Q: What does G0W0@r2SCAN + r2SCAN relaxation energies give for interstitial Ta in rhombohedral BaTiO3 [R3m] (remark: a lower state may be missing; spin-orbit coupling matters here, and is left out; less sure for a partly filled d or f shell; an unsure finite-size correction; the host's gap is unsure; the guest may have taken a host atom's site; not converged with the cell's size; not checked against measurements)?
A: The (+4/+5) defect level above the top of the valence band is 1.67 eV.

Q: What does r2SCAN+rVV10 give for the reaction Si3H8(g) → Si2H5* + SiH3* (dissociative adsorption; Si2H5 goes to the Ge atom and SiH3 to the Sn atom) at the two atoms of one dimer (bare Ge and bare Sn) on otherwise H-covered Ge(001)-2×1 (2.56 nm² cell)?
A: The zero-point correction to Ea from the adsorbed state is 0.02 eV, the difference in zero-point energy between the transition state and the separated reactants is 0.03 eV and the zero-point energy correction to the adsorption energy before reaction is 0.02 eV.

Task: estimate the r2SCAN-D4/SMD//B3LYP-D4 result for F⁻-induced Ge-Ge bond breaking in Ge(GeH₃)(OH)₂-GeH₃ (a germanium cluster model) in water (associative pathway, 4 additional explicit waters, etchant concentration 1 mol/L) (remark: this method missed its lab check; the change with temperature is unreliable; ωB97M-V's barriers for Ge and SiGe are far above those from measured etch rates).
Answer: log10 of the per-bond transition state theory rate in s⁻¹ at 80 °C in 1 M etchant -3.3

Q: What does ωB97M-V/SMD//B3LYP-D4 give for the Hf(OH)₃-OHf(OH)₃ cluster model of HfO₂ in the second intermediate state of hafnium–oxygen bond scission by HF₂⁻ in water (3 further explicit waters, etchant at 1 mol/L, a path on which the metal first binds the new group; at this point: with the bond whole and a new group other than water on the metal)?
A: The Hf-O WBO (bond to leaving group) is 0.42.

Q: What does ωB97M-V/C-PCM//B3LYP-D4 give for the aqueous cleavage of the Si-Ge bond of SiH2-Ge on an edge of a ten-atom cage cut from silicon and capped with H, as on a (100) face, with Si elsewhere (a cluster model of SiGe) by water (adduct-free direct route in pure H₂O, 3 explicit waters in addition to the reactants) (remark: this method missed its lab check; the change with temperature is unreliable; ωB97M-V's barriers for Ge and SiGe are far above those from measured etch rates)?
A: The log10 of the Eyring rate constant per bond (s⁻¹) in pure water at 80 °C is -5.0 and the log10 of the Eyring rate constant per bond (s⁻¹) in pure water at 160 °C is -3.2.

Q: What does HSE06 on r2SCAN geometries give for a Zn atom (bonded to 4 O; 3.92 Å from the defect) at an O vacancy (charge 0; the missing O was bonded to 4 Zn; nearest metals Zn at 1.6 Å, Zn at 1.8 Å, Zn at 1.9 Å, Zn at 2.1 Å and Zn at 3.5 Å) in amorphous indium zinc oxide with an atomic In:Zn ratio of 1:3 (remark: such values missed their lab check; a learned potential made the glass)?
A: The nuclear quadrupole coupling constant C_Q of ⁶⁷Zn is 26.3 MHz.

Q: What does r2SCAN+rVV10 give for threefold-coordinated Si with back bonds to one Ge, one O and one Si near the interface of HfO₂/SiO₂ on Si-strained Si₀.₇₅Ge₀.₂₅(001) (0.6 Å into the Si0.75Ge0.25 from interface 1, the upper (001) face of Si0.75Ge0.25 against SiO2, total charge 0, reaction: Si• + H2O → Si-OH + H) (remark: one path at one site in one model; the released atom ends up bonded, not free; an end point may not be fully relaxed; the products have a lower arrangement; not checked against measurements)?
A: The backward barrier is 0.60 eV.

Task: estimate the HSE06 on r2SCAN geometries result for an O atom (bonded to 1 In and 3 Ga; 3.13 Å from the defect) at interstitial H (charge +1; as a hydroxyl; nearest metals Ga at 2.4 Å, Ga at 2.5 Å, Ga at 2.5 Å, Zn at 2.6 Å and In at 3.1 Å) in amorphous 1:3:2 indium-gallium-zinc oxide (remark: such values missed their lab check; a learned potential made the glass; the sign means little, as η is near 1).
Answer: ¹⁷O quadrupolar coupling constant C_Q -2.12 MHz

Q: What does ωB97X-D3(BJ) give for an intermediate of the gas-phase ligand exchange HfH2(CH3O)2 + BH3 → HfH3(CH3O) + BH2OCH3 (singlet, with both the old and the new bonds)?
A: The S_rel (298 K, 1 bar, separated reactants as zero) is -177.4 J/(mol K), the r(Hf–B) for the extra bond linking the two reactants is 2.39 Å, the Hf-B MBO (additional reactant–reactant bond) is 0.29, the r(Hf–H) for the extra bond linking the two reactants is 2.24 Å, the Hf-H MBO (additional reactant–reactant bond) is 0.21 and the q_Hirshfeld (first reactant fragment) is 0.14 e.

Task: estimate the r2SCAN result for As-site-doped AlAs (F-43m) with 6.8×10²⁰ Se atoms per cm³ (3.12% of that sublattice) (periodic dopants in the neutral charge state, lattice vectors of the r2SCAN-relaxed undoped host, spin-orbit effects omitted) (remark: the same calculation in HSE06 missed its lab check).
Answer: theoretical host band gap change from the same number of free electrons alone (jellium countercharge, no dopant atoms) -0.010 eV, electron optical effective mass (undoped host, same electron concentration, jellium background) 0.408 m₀ and unscreened plasma energy Ep of the undoped host with an equal conduction-electron density on a uniform positive background 1.52 eV

Task: estimate the HSE06 result for Cl on N's site beside Cl on N's site in free-standing monolayer h-BN (remark: not checked against measurements).
Answer: formation energy when neutral (from Cl2 gas and N2 gas) 7.94 eV

Task: estimate the r2SCAN result for nitrogen on the oxygen site in cubic Y₂O₃ (overall spin moment 2 μB when the defect charge is +3, 1 μB when it is +2) (remark: it has rearranged away from the named sites; one charge is never the lowest (negative U); from an extrapolated curve; such barriers missed their lab check, and real ones can be far lower).
Answer: Marcus barrier height for electron trapping at the defect with charge +3 2.16 eV

Q: What does ωB97M-V/SMD//B3LYP-D4 give for the aqueous cleavage of the Ga-O bond of Ga(OH)2(H2O)-OSi(OH)3 (a cluster model of a silicate of Ga) by HF (3 further explicit waters, etchant at 1 mol/L, a path on which the metal first binds the new group) (remark: this method missed its lab check; the metal has fewer neighbors than in many solids, so may react far more easily than its film; the metal may hold too few waters; ωB97M-V's barriers on metals are below measured ones; forms with a further bridge, which can be much lower, were left out)?
A: The gas-phase ΔEel part of the activation Gibbs energy at 25 °C is 29.6 kJ/mol, the continuum solvation contribution to ΔG‡ at 25 °C is 2.8 kJ/mol, the ΔZPE‡ at 25 °C is -2.8 kJ/mol, the thermal enthalpy term ΔH‡_therm of the Gibbs energy of activation at 25 °C is -1.2 kJ/mol and the −TΔ‡S (25 °C) is 1.5 kJ/mol.

Q: What does r2SCAN on r2SCAN+rVV10 geometries give for intact adsorbed C2H4 on clean W(110) (surface coverage 0.88 nm⁻²)?
A: The work function of the adsorbate-covered surface is 4.48 eV.

Task: estimate the TASK result for an O vacancy with added 2 H near the interface of amorphous Al2O3 on SnO(001) (distance from interface 1 into the SnO: 2.7 Å) (remark: one site in one model; one charge is only metastable; the passivant doesn't stay bonded at the defect; includes a wider rearrangement of the stack; the same calculation in HSE06 missed its lab check).
Answer: thermodynamic charge-state transition energy (+4/+3) from the valence band top of SnO -0.85 eV, thermodynamic charge-state transition energy (+2/+1) from the valence band top of SnO 0.82 eV and thermodynamic charge-state transition energy (+1/0) from the valence band top of SnO 0.61 eV

Task: estimate the LAK on r2SCAN geometries result for an O atom (bonded to 1 In and 3 Zn; 3.17 Å from the defect) at an O vacancy holding one H (charge -1; as H on metal; the missing O was bonded to 4 Zn; nearest metals Zn at 1.9 Å, Zn at 1.9 Å, Zn at 2.0 Å, Zn at 2.5 Å and In at 3.0 Å) in amorphous indium zinc oxide with an atomic In:Zn ratio of 1:5 (remark: such values missed their lab check; a learned potential made the glass; it may ionize in a larger cell; metals trap two of the electrons, and in HSE06 such forms are almost never as stable as charge +1).
Answer: ¹⁷O quadrupolar coupling constant C_Q 2.37 MHz

Q: What does r2SCAN+rVV10 give for (0001)-oriented wurtzite Ga₀.₆₇Sc₀.₃₃N between shorted (111)-oriented rhodium electrodes (MFM stack with abrupt interfaces, single-domain FE of 8 cation layers, lower-fraction cation in ordered zigzag chains, FCC rhodium strained to the FE lattice) (remark: not checked against measurements)?
A: The normalized out-of-plane polarization P/P_bulk in the middle of the film is 101 %.

Q: What does HSE06-D3(BJ)//r2SCAN+rVV10 give for the etch reaction MgCl2(s) + CNCH3(g) → MgCl2(CNCH3)(g) of bulk crystalline MgCl₂ [R-3m] (remark: only r2SCAN+rVV10 has a lab check's verdict)?
A: The net reaction energy per atom removed is 1.70 eV.

Q: What does r2SCAN on HSE06 geometries give for the carbon–sulfur complex (C_Ge–S_Ge) in diamond-cubic Ge (at the measured lattice, charge +1, spin 1/2, about C3v symmetry, nucleus: C with 3 Ge at 1.99 to 2.00 Å, part of the defect and with the most spin) (remark: in a test radical the isotropic part was over 25% off the all-electron value)?
A: The ¹³C Fermi contact term a is 165 MHz and the ¹³C anisotropic hyperfine parameter b (A∥ = a + 2b) is 59.0 MHz.

Q: What does rev-vdW-DF2//r2SCAN+rVV10 give for the reaction Al(CH3)3(g) → Al(CH3)2* + CH3* (dissociative adsorption; Al(CH3)2 goes to the N atom and CH3 to the In atom) at two bonded surface atoms (bare In and bare N) on clean InN(11-20) (1.40 nm² cell) (remark: not checked against measurements)?
A: The reactant adsorption energy (negative if bound) is -2.31 eV and the ΔE_rxn from the separated reactants to the product is -2.21 eV.

Task: estimate the HSE06 result for the lanthanum–lanthanum complex (La_Hf–La_Hf) in baddeleyite-type HfO₂ (charge -1, spin 1/2, about C1 symmetry, nucleus: O with 3 Hf at 2.05 to 2.17 Å, 2.8 Å from the atom with the most spin) (remark: this charge is never the stable one).
Answer: smallest-magnitude principal value of the ¹⁷O hyperfine tensor -1.16 MHz, ¹⁷O A-tensor eigenvalue of intermediate magnitude -1.33 MHz, ¹⁷O A-tensor eigenvalue of largest magnitude -18.2 MHz and core-polarisation term of the isotropic ¹⁷O HFCC 4.59 MHz

Task: estimate the optB86b-vdW on r2SCAN geometries result for scandium diffusing by the vacancy mechanism in AuAl₂ [Fm3̄m] (Al-substitutional, in a pair with V_Al, rich limits at Δμi = 0 or zero vacancy formation energy, whichever is reached first, without other compounds) (remark: the same calculation in r2SCAN missed its lab check; diffusion in real samples may be far faster).
Answer: diffusion activation energy at the equilibrium vacancy concentration under Au-rich conditions 1.89 eV and diffusion activation energy at the equilibrium vacancy concentration under Al-rich conditions 2.55 eV

Task: estimate the rev-vdW-DF2 result for the bond-breaking step Al(C₂H₅)₃* → Al(C₂H₅)₂* + C₂H₅* on the Al/Cu-terminated (101) slab of θ-CuAl₂ (remark: this method puts whole depositions too far uphill).
Answer: reaction energy E_rxn, non-interacting separate adsorbates -0.30 eV

Task: estimate the PBEsol result for rutile TiO₂ with 2 La_Ti and 1 V_O per 16-f.u. cell (most stable ordering identified (P1), optimized at zero stress, undistorted rutile axes labeled so that a ≤ b) (remark: not checked against measurements; the rutile cell is partly reconstructed; the rutile cell can't hold a distortion that may lower it; the cell is polar, so this may be a frozen ferroelectric's response; undoped rutile TiO2 comes out much too soft; includes local shifts around the defects).
Answer: ionic contribution to the polarization based on formal charges 6.8 μC/cm2